{"formula": "TaMoPt2", "sg": "Pmm2", "xc": "r2SCAN meta-GGA", "electronic density of states N(E_F) with SO coupling [per eV per atom]": 0.41}
{"formula": "Sc₆Sb₂As₃Te", "sg": "C2/m", "xc": "r2SCAN meta-GGA", "electronic density of states N(E_F) with SO coupling [per eV per atom]": 0.24}
{"formula": "CoMnHf", "sg": "Imma", "xc": "r2SCAN meta-GGA", "electronic density of states N(E_F) with SO coupling [per eV per atom]": 0.65, "binding energy per atom relative to free atoms (SOC included) [eV per atom]": 4.92}
{"formula": "W5Mo4", "sg": "C2/m", "xc": "r2SCAN meta-GGA", "electronic density of states N(E_F) with SO coupling [per eV per atom]": 0.43}
{"formula": "PdTe2", "sg": "Cmce", "xc": "r²SCAN+rVV10", "electronic density of states N(E_F) with SO coupling [per eV per atom]": 0.46}
{"formula": "Rh₄Hf₃", "sg": "R3̄", "xc": "r2SCAN meta-GGA", "electronic density of states N(E_F) with SO coupling [per eV per atom]": 0.59, "binding energy per atom relative to free atoms (SOC included) [eV per atom]": 6.52}
{"formula": "Sn₂Pd₄LaCa", "sg": "P6̄m2", "xc": "r2SCAN meta-GGA", "electronic density of states N(E_F) with SO coupling [per eV per atom]": 0.55}
{"formula": "SnIr₂Zr₂", "sg": "P4/mbm", "xc": "r2SCAN meta-GGA", "electronic density of states N(E_F) with SO coupling [per eV per atom]": 0.22}